a (101)-oriented Ni2TlS2 surface (I4/mmm, No. 139) (7.1 Å thick film) was studied in DFT-PBEsol, where its surface energy equals 0.5 J/m2.
Within MACE-MPA-0 (machine-learned potential), a (100)-oriented CsCNO surface (Pnma, No. 62) (3.9 Å thick film) is found to have a surface energy of 0.2 J/m2.
Within DFT-PBE, the (110) surface of zircon-type ScAsO4 (I41/amd) (7.2 Å film) is found to have a surface energy of 0.7 J/m2.
Within MACE-MPA-0 (machine-learned potential), a (11-20)-oriented Al2CO surface (P-6m2, No. 187) (5.2 Å thick film) is found to have a surface energy of 1.3 J/m2.
a (100)-oriented ZrO2 surface (P4_2/nmc, No. 137) (3.6 Å thick film) was studied in SevenNet-l3i5 (machine-learned potential), where its surface energy equals 0.8 J/m2. Experiment gives ZrO2 (tetragonal, P42/nmc) a mean surface energy of 0.9 J/m² (powder, nanostructure, surface enthalpy, nanocrystalline, area from XRD crystallite size, oxide melt solution calorimetry).
Within PET-OMAD-S (machine-learned potential), a (110)-oriented zinc blende CdTe surface (F-43m, No. 216) (4.7 Å thick film) is found to have a surface energy of 0.2 J/m2.
a (001)-oriented KSbSe2 surface (P2/c, No. 13) (18.8 Å thick film) was studied in PET-MAD-S 1.6 (machine-learned potential), where its surface energy equals 0.2 J/m2.
Within DFT (LDA), the (11-20) surface of NaAlSSe (R3m) (9.0 Å film) is found to have a surface energy of 0.6 J/m2.
The (101) surface of Th3Si2 (P4/mbm) (5.4 Å film) was studied in DFT-PBEsol, where its surface energy equals 1.7 J/m2.
Within r2SCAN+rVV10, a (100)-oriented LiCoAs surface (P4/nmm, No. 129) (7.5 Å thick film) (remark: doubtful: it includes the strain energy of another functional's geometry) is found to have a surface energy of 1.4 J/m2.
The (001) surface of AgAl3 (P2/c) (12.1 Å film) was studied in PET-OMAD-S (machine-learned potential), where its surface energy equals 0.8 J/m2.
a (100)-oriented FeB-type TiSi surface (13.1 Å thick film) was studied in DFT-r2SCAN (remark: doubtful: it includes the strain energy of another functional's geometry), where its surface energy equals 2.5 J/m2.
Within DFT-PBEsol, a (110)-oriented HfNF surface (F-43m, No. 216) (5.4 Å thick film) is found to have a surface energy of 1.3 J/m2.
a (11-20)-oriented Ga5P2As2Sb surface (R3m, No. 160) (6.1 Å thick film) was studied in DFT (LDA) (remark: doubtful: it includes the strain energy of another functional's geometry), where its surface energy equals 0.8 J/m2.
a (100)-oriented NbTiO4 surface (I-4m2, No. 119) (7.8 Å thick film) was studied in DFT-PBE (remark: doubtful: it includes the strain energy of another functional's geometry), where its surface energy equals 0.5 J/m2.
Within DFT-r2SCAN, the (001) surface of KNa2SbS4 (I-42m) (7.8 Å film) is found to have a surface energy of 0.2 J/m2.
Within MACE-MPA-0 (machine-learned potential), a (001)-oriented fcc Zr surface (6.7 Å thick film) is found to have a surface energy of 1.3 J/m2. In the lab, Zr (α (hcp), P63/mmc) shows a mean surface energy of 1.9 J/m².
Within DFT-PBE, a (0001)-oriented Mn3Ir surface (P6_3/mmc, No. 194) (4.0 Å thick film) (remark: doubtful) is found to have a surface energy of 2.5 J/m2.
Within DFT-PBE, a (100)-oriented Th2S3-type Ti2O3 surface (Pnma, No. 62) (11.8 Å thick film) is found to have a surface energy of 1.2 J/m2.
a (100)-oriented Ruddlesden–Popper Cs2CdCl4 surface (I4/mmm, No. 139) (8.1 Å thick film) was studied in DFT-PBE, where its surface energy equals 0.2 J/m2.
Within PBE+D3, a (11-20)-oriented Mg2ZnO3 surface (P-3m1, No. 164) (6.0 Å thick film) (remark: doubtful: it includes the strain energy of another functional's geometry) is found to have a surface energy of 2.3 J/m2.
Within PET-OMat-S (machine-learned potential), the (10-10) surface of Zn2SSe (P63mc) (10.1 Å film) is found to have a surface energy of 0.4 J/m2.
Within MEAM (force field), a (111)-oriented fcc Ti surface (14.2 Å thick film) is found to have a surface energy of 2.0 J/m2. As measured, Ti (phase not stated) has a mean surface energy of 1.69 J/m² (at melting point).
Within DFT-PBEsol, a (11-20)-oriented CdHgZnSe3 surface (P3m1, No. 156) (10.5 Å thick film) is found to have a surface energy of 0.3 J/m2.